First-principles data

Within r2SCAN+rVV10, the reaction O-Zr(NMe2)3* + H2S → O-Zr(NMe2)2(SH)* + HNMe2 (co-reactant's ligand exchange; following O-H* + Zr(NMe2)4 → O-Zr(NMe2)3* + HNMe2; the grafted Zr is bonded to one O and one OH of the surface) on α-cristobalite SiO2(101) with 4.9 single silanols per nm² (1.63 nm² cell) (remark: not checked against measurements; the starting surface has a lower form) is found to have an E(pre-reaction complex) − E(surface) − E(gas-phase reactant) of -0.51 eV, a reaction energy with reactants and products at infinite separation of -0.16 eV, an E(separated products) − E(separated reactants) at the best site found of -0.51 eV, a reaction energy ΔE<sub>r</sub> before product desorption, referenced to the separated reactants of -1.17 eV and a ΔE for desorption of the volatile product of 1.01 eV.